When In on Si's site in 4H-SiC (space group P63mc) (4H polytype, hexagonal (h) Si site, charge -1, no free-carrier scattering, averaged over directions) is calculated with r2SCAN + T-matrix and Boltzmann transport (remark: this method missed its lab check on dopants that give free carriers; the defect's scattering is probably a little low), the κph (T = 300 K, n_def = 1 × 10¹⁷ cm⁻³) is 423 W/m·K, the κph (T = 300 K, n_def = 1 × 10¹⁸ cm⁻³) is 393 W/m·K, the 300 K lattice thermal conductivity at a defect density of 1E19 cm-3 is 307 W/m·K and the lattice thermal conductivity κL (300 K, 1e20 defects/cm³) is 167 W/m·K.